Calculated properties

gaseous NbCl4(OtBu)⁺, doublet, cation of: (tert-butoxo)tetrachloroniobium; ωB97X-D3(BJ) (remark: the ion is at best metastable); shortest centre–ligand Nb–Cl bond distance: 2.232 Å; maximum centre-to-ligand Nb–Cl distance: 2.425 Å; internuclear separation R(Nb–O): 1.741 Å; smallest Cl–Nb–Cl bond angle: 63 deg; widest Cl–Nb–Cl angle: 143 deg; smallest ∠(Cl–Nb–O): 105 deg
gaseous NbCl5(SMe2)⁻, doublet, anion of: pentachloro(dimethyl sulfide)niobium; ωB97X-D3(BJ); shortest centre–ligand Nb–Cl bond distance: 2.344 Å; maximum centre-to-ligand Nb–Cl distance: 2.420 Å; internuclear separation R(Nb–S): 2.667 Å; smallest Cl–Nb–Cl bond angle: 89 deg; widest Cl–Nb–Cl angle: 174 deg; smallest ∠(Cl–Nb–S): 81 deg
gaseous NbCl4(NEtMe)⁻, doublet, anion of: tetrachloro(ethylmethylamido)niobium; ωB97X-D3(BJ); shortest centre–ligand Nb–Cl bond distance: 2.376 Å; maximum centre-to-ligand Nb–Cl distance: 2.429 Å; internuclear separation R(Nb–N): 1.934 Å; smallest Cl–Nb–Cl bond angle: 88 deg; widest Cl–Nb–Cl angle: 170 deg; smallest ∠(Cl–Nb–N): 95 deg